Calculated properties

According to HISS, the copper interstitial (Cu_{i}) in monoclinic hafnium dioxide (total magnetic moment 0 μB for q = +1 and 1 μB for q = 0) (remark: one charge is never the lowest (negative U)) has a mass-weighted displacement ΔQ between the charge states (+1/0) of 3.16 amu^½ Å and a largest displacement of an atom between the charge states (+1/0) of 0.19 Å.
At the HISS level, Si on N's site next to a vacancy of N in β-Si3N4 (P63/m) (on the N site with 3 Si neighbours at a mean 1.74 Å and the N site with 3 Si neighbours at a mean 1.74 Å, net spin 0 μB at charge -2 and 1 μB at charge -3) shows a mass-weighted displacement ΔQ between the charge states (-2/-3) of 1.58 amu^½ Å and a largest displacement of an atom between the charge states (-2/-3) of 0.14 Å.
At the HISS level, a substitutional iridium impurity (Ir_{Ge}) in diamond-cubic germanium (total magnetic moment 1 μB for q = 0 and 0 μB for q = -1) (remark: the spin is unsure) shows a mass-weighted displacement ΔQ between the charge states (0/-1) of 3.64 amu^½ Å and a largest displacement of an atom between the charge states (0/-1) of 0.15 Å.
At the DD-r2SCAN level, Bi on Si's site in diamond cubic Si (Fd-3m) (net spin 0 μB at charge +1 and 1 μB at charge 0) (remark: depends on the cell's size) shows a mass-weighted displacement ΔQ between the charge states (+1/0) of 0.28 amu^½ Å and a largest displacement of an atom between the charge states (+1/0) of 0.02 Å.
At the HISS level, gallium-site lithium (Li_{Ga}) in monoclinic gallia (Ga site with 4 O ligands, mean bond length 1.84 Å, net spin moment 3 μB when the charge is +1 and 2 μB when it is 0, metastable geometry at charge 0) (remark: the spin is unsure) shows a mass-weighted displacement ΔQ between the charge states (+1/0) of 2.50 amu^½ Å and a largest displacement of an atom between the charge states (+1/0) of 0.18 Å.
According to DD-r2SCAN, a substitutional copper impurity (Cu_{C}) in cubic diamond (carbon) (total magnetic moment 3 μB for q = 0 and 2 μB for q = -1) has a mass-weighted displacement ΔQ between the charge states (0/-1) of 0.87 amu^½ Å and a largest displacement of an atom between the charge states (0/-1) of 0.09 Å.
At the DD-r2SCAN level, a lithium–hydrogen defect pair (Li_{Ga}–H_{i}) in wurtzite gallium(III) nitride (P63mc, hexagonal) (total magnetic moment 2 μB for q = +1 and 1 μB for q = 0) shows a mass-weighted displacement ΔQ between the charge states (+1/0) of 1.95 amu^½ Å and a largest displacement of an atom between the charge states (+1/0) of 0.15 Å.
At the DFT-r2SCAN level, interstitial Ir in 4H-SiC (P63mc) (net spin 1 μB at charge 0 and 0 μB at charge -1) shows a mass-weighted displacement ΔQ between the charge states (0/-1) of 2.28 amu^½ Å and a largest displacement of an atom between the charge states (0/-1) of 0.16 Å.